DFT results

| formula | system | method | remark | result |
|---|---|---|---|---|
| bare cubic TaN(100), distorted | surface N atom (bonded to 3 Ta, and to W of the adsorbate; 0.7 Å above the adsorbate-free surface's top heavy atom) beside intact adsorbed W(NtBu)2(NMe2)2, coverage 0.65 per nm² | r2SCAN ΔSCF on r2SCAN+rVV10 geometries | its lab check passed, but had no case like this; the thin slab distorts; the surface is metastable, as it has a lower form; the slab is probably too thin, so it may be 0.4 eV off; at best metastable, as a reacted form is lower; a bond of the surface opens | binding energy of the N 1s photoemission line (zero at the Fermi level, calibrated using one measured line) 397.00 eV; N 1s relative binding energy (substrate line set to zero) -1.43 eV; N 1s core-level shift excluding final-state screening, relative to the same line of the substrate -1.53 eV; final-state (screening) contribution to the N 1s binding energy shift from the substrate line 0.10 eV |
| Ru(0001), with a full layer of H in fcc hollows | N atom (in a molecule with no bond to the surface; bonded to 2 C and Si; one of 2 alike) of intact adsorbed SiMe2(NMe2)2, coverage 0.99 per nm² | PBEsol ΔSCF on r2SCAN+rVV10 geometries | its lab check passed, but had no case like this; at best metastable, as a reacted form is lower; the hole is probably overscreened in this small cell | binding energy of the N 1s photoemission line (zero at the Fermi level, calibrated using one measured line) 398.28 eV |
| SiO₂ on Si₀.₇₅Ge₀.₂₅(110) biaxially strained to the Si lattice constant | added N atom (bonded to 3 Si at 1.81 to 1.82 Å; 1.2 Å into the Si0.75Ge0.25 from the interface) at a Si dangling bond (backed by three Si, a centre of the Pb family) with N in place of the Si (charge 0; 1.2 Å into the Si0.75Ge0.25 from the interface) in a stack | HSE06 ΔSCF | atoms' shifts narrowly missed their lab check; one small model of the interface | N 1s BE referenced to the Si₀.₇₅Ge₀.₂₅ VBM (calibrated to a single experimental peak) 397.43 eV |
| (NH₂ + H)/Si(100)-(2×1) (one pair per dimer, all NH₂ on one side of the row) | surface N atom (bonded to 2 H and Si, and to Si of the adsorbate; donating an H bond to N; 0.1 Å below the adsorbate-free surface's top heavy atom) beside intact adsorbed Si2Cl6, surface concentration Γ = 0.85 nm⁻² | r2SCAN ΔSCF on r2SCAN+rVV10 geometries | its lab check passed, but had no case like this | BE(N 1s) relative to E_vac of the surface prior to adsorption (single-line experimental calibration) 403.79 eV |